DFT results

Q: What does DFT-r2SCAN give for N substituting for S (next to 1 Ca and 5 Sr) in Sr3CaS4 (Cmmm) (1 in 16) (remark: doubtful: two programs disagree under PBEsol)?
A: The highest spin magnetic moment among all atomic sites is 0.870 μ_B.

Task: estimate the DFT-r2SCAN result for Sr$_{2}$FeNbO$_{6}$(010) (P2$_{1}$/c) (slab thickness = 5.6 Å) (remark: not the ground state).
Answer: specific surface energy 1.04 J m-2

Task: estimate the DFT-r2SCAN result for Rh$_{3}$InGaS$_{2}$ (R-3m).
Answer: formation energy -0.58 eV per atom

Task: estimate the DFT-r2SCAN result for S incorporated on the O sublattice (site 1 of 3) in KGaCr$_{2}$O$_{8}$ (C2/m) (1 in every 24 substituted).
Answer: computed max. energy gap near E$_{F}$ 1.749 eV and computed energy gap between occupied and unoccupied states 1.749 eV